1. Au2MnSn (space group P4/mmm): r2SCAN net magnetic moment 1.09 μB/atom
2. orthorhombic CaPtGa4 (space group Cmcm, No. 63): r2SCAN volume 18.4 Å³/atom
3. cubic MgTiPdPt (space group F-43m, No. 216): r2SCAN reflectance (450 nm) 47 %, reflectance (550 nm) 40 %, reflectance (633 nm) 50 %, reflectance (650 nm) 50 %
4. cubic lead titanate (space group Pm-3m, No. 221): r2SCAN mean electron effective mass 0.76 m_e